Computed values

[r²SCAN+rVV10 shifted to the HSE06 gap] NaAgZrTe3 (space group P21/m): refractive index along the b axis at 589 nm = 3.63, a-axis refractive index at 589 nm = 3.67, refractive index at 589 nm normal to the ab plane = 4.29
[r²SCAN shifted to the HSE06 gap] monoclinic GdYO₂(OH)₂ (space group Pm, #6): refractive index at 589 nm normal to the ab plane = 1.84, refractive index along the b axis at 589 nm = 1.89, a-axis refractive index at 589 nm = 1.89
[r²SCAN shifted to the HSE06 gap] rhombohedral Ba₂CuReO₆ (space group R3̄m, #166): n_⊥c (λ = 589 nm) = 2.60, index of refraction along c at a wavelength of 589 nm = 3.48
[r²SCAN+U shifted to the HSE06 gap] Ca2FeIrO6 (space group P21/c): refractive index at 21° from [001] at a wavelength of 589 nm = 1.45, refractive index n at 19° from [100] (λ = 589 nm) = 1.58, RI at 589 nm (vibration direction 15° from b) = 2.26
[r²SCAN shifted to the HSE06 gap] ZnPt3O6 (space group Cmmm): a-axis refractive index at 589 nm = 3.18, refractive index along the b axis at 589 nm = 3.23, index of refraction along c at a wavelength of 589 nm = 2.69
[r²SCAN+rVV10 shifted to the HSE06 gap] monoclinic RbKCuAs (space group P2₁/m, #11): refractive index n at 33° from [100] (λ = 589 nm) = 2.50, refractive index at 50° from [001] at a wavelength of 589 nm = 2.89, refractive index along the b axis at 589 nm = 3.26
[r²SCAN+U shifted to the HSE06 gap] monoclinic ZnVO(PO₄) (space group C2/c, #15): RI (589 nm, ⊥ bc plane) = 1.77, refractive index along the b axis at 589 nm = 1.83, index of refraction along c at a wavelength of 589 nm = 1.96
[r²SCAN+U shifted to the HSE06 gap] monoclinic MgFe₂(PO₄)₂ (space group C2/c, #15): refractive index along the b axis at 589 nm = 1.72, RI (589 nm, ⊥ bc plane) = 1.72, index of refraction along c at a wavelength of 589 nm = 1.75
[r²SCAN shifted to the HSE06 gap] monoclinic CsCuH₂F₈ (space group C2/m, #12): refractive index along the b axis at 589 nm = 1.83, refractive index at 9° from [001] at a wavelength of 589 nm = 1.84, principal refractive index at 589 nm (axis close to the bc-plane normal) = 1.90
[r²SCAN+rVV10 shifted to the HSE06 gap] monoclinic Cs₃NdPm₂S₆ (space group C2/m, #12): refractive index at 589 nm normal to the ab plane = 2.23, refractive index along the b axis at 589 nm = 2.32, a-axis refractive index at 589 nm = 2.32
[r²SCAN shifted to the HSE06 gap] tetragonal CaMg₁₄ZnO₁₆ (space group P4/mmm, #123): n_⊥c (λ = 589 nm) = 1.74, index of refraction along c at a wavelength of 589 nm = 1.75
[r²SCAN+rVV10 shifted to the HSE06 gap] trigonal BaMgHgCl₆ (space group P312, #149): n_⊥c (λ = 589 nm) = 1.81, index of refraction along c at a wavelength of 589 nm = 1.78
[r²SCAN+rVV10 shifted to the HSE06 gap] Sr3O2Cl2 (space group C2/m): refractive index n at 44° from [100] (λ = 589 nm) = 1.72, refractive index at 15° from [001] at a wavelength of 589 nm = 1.74, refractive index along the b axis at 589 nm = 1.75
[r²SCAN+rVV10 shifted to the HSE06 gap] triclinic Rb₂SnTe₂S (space group P1̄, #2): refractive index n at 9° from [100] (λ = 589 nm) = 2.11, refractive index at 30° from [001] at a wavelength of 589 nm = 2.31, RI at 589 nm (vibration direction 33° from b) = 2.57
[r²SCAN shifted to the HSE06 gap] triclinic niobium dioxyfluoride (NbO₂F) (space group P1̄, #2): RI at 589 nm (vibration direction 45° from b) = 1.75, refractive index n at 37° from [100] (λ = 589 nm) = 2.18, RI at 589 nm (vibration direction 46° from b) = 2.32
[r²SCAN shifted to the HSE06 gap] orthorhombic tungsten(VI) oxide (WO₃) (space group Pbcm, #57): a-axis refractive index at 589 nm = 2.28, refractive index along the b axis at 589 nm = 2.32, index of refraction along c at a wavelength of 589 nm = 2.45 [observed: WO3 (P21/c): refractive index 2.3]
[r²SCAN shifted to the HSE06 gap] orthorhombic Na₂Hg(HF₂)F₄ (space group Pnnm, #58): a-axis refractive index at 589 nm = 1.55, refractive index along the b axis at 589 nm = 1.55, index of refraction along c at a wavelength of 589 nm = 1.73
[r²SCAN+rVV10 shifted to the HSE06 gap] rhombohedral Bi₂SnSe₄ (space group R3̄m, #166): n_⊥c (λ = 589 nm) = 5.64, index of refraction along c at a wavelength of 589 nm = 5.25
[r²SCAN+rVV10 shifted to the HSE06 gap] GdI3 (space group R-3): n_⊥c (λ = 589 nm) = 2.10, index of refraction along c at a wavelength of 589 nm = 2.07
[r²SCAN shifted to the HSE06 gap] Cs3SmSb2O6 (space group P-3m1): n_⊥c (λ = 589 nm) = 1.97, index of refraction along c at a wavelength of 589 nm = 1.88
[r²SCAN+rVV10 shifted to the HSE06 gap] LiAu2Br5 (space group P1): RI at 589 nm (vibration direction 42° from b) = 1.46, principal refractive index at 589 nm (axis close to the bc-plane normal) = 2.00, refractive index at 28° from [001] at a wavelength of 589 nm = 2.99
[r²SCAN shifted to the HSE06 gap + spin-orbit coupling] monoclinic NaYAt₄ (space group P2/m, #10): refractive index n at 44° from [100] (λ = 589 nm) = 2.35, refractive index at 44° from [001] at a wavelength of 589 nm = 2.44, refractive index along the b axis at 589 nm = 2.51
[r²SCAN+rVV10 shifted to the HSE06 gap] monoclinic C₁₂H₁₂AlCl₂N (space group P2₁, #4): refractive index along the b axis at 589 nm = 1.78, a-axis refractive index at 589 nm = 1.82, refractive index at 589 nm normal to the ab plane = 1.90
[r²SCAN shifted to the HSE06 gap] monoclinic KIr(PO₄)₂ (space group C2/m, #12): RI at 589 nm (vibration direction 4° from b) = 4.49, refractive index n at 31° from [100] (λ = 589 nm) = 2.09, refractive index at 26° from [001] at a wavelength of 589 nm = 2.58
[r²SCAN shifted to the HSE06 gap] orthorhombic Na₃IrO₄ (space group Cmmm, #65): a-axis refractive index at 589 nm = 2.03, refractive index along the b axis at 589 nm = 2.78, index of refraction along c at a wavelength of 589 nm = 2.24
[r²SCAN shifted to the HSE06 gap] monoclinic TlPb₂InF₈ (space group P2/m, #10): refractive index n at 30° from [100] (λ = 589 nm) = 1.78, refractive index along the b axis at 589 nm = 1.82, refractive index at 37° from [001] at a wavelength of 589 nm = 1.82
[r²SCAN+U+rVV10 shifted to the HSE06 gap] triclinic Mo(SO₄)₂ (space group P1̄, #2): refractive index at 51° from [001] at a wavelength of 589 nm = 1.70, RI at 589 nm (vibration direction 31° from b) = 2.06, refractive index n at 7° from [100] (λ = 589 nm) = 3.41
[r²SCAN+U shifted to the HSE06 gap] monoclinic CaSnVO₅ (space group C2/c, #15): refractive index at 31° from [001] at a wavelength of 589 nm = 1.92, refractive index n at 53° from [100] (λ = 589 nm) = 1.96, refractive index along the b axis at 589 nm = 2.03
[r²SCAN+rVV10 shifted to the HSE06 gap] K2NaAlSb2 (space group Ibam): a-axis refractive index at 589 nm = 3.32, refractive index along the b axis at 589 nm = 3.17, index of refraction along c at a wavelength of 589 nm = 3.45
[r²SCAN+U+rVV10 shifted to the HSE06 gap] triclinic Fe₂I₅Br (space group P1, #1): refractive index at 51° from [001] at a wavelength of 589 nm = 2.63, refractive index n at 38° from [100] (λ = 589 nm) = 2.74, RI at 589 nm (vibration direction 16° from b) = 3.26
[r²SCAN shifted to the HSE06 gap] monoclinic K₂CaCd₂O₄ (space group C2/m, #12): refractive index n at 18° from [100] (λ = 589 nm) = 1.85, refractive index along the b axis at 589 nm = 1.87, refractive index at 55° from [001] at a wavelength of 589 nm = 2.11
[r²SCAN+U+rVV10 shifted to the HSE06 gap] monoclinic RbSrTiCl₆ (space group Cc, #9): index of refraction along c at a wavelength of 589 nm = 1.80, refractive index along the b axis at 589 nm = 1.82, a-axis refractive index at 589 nm = 1.83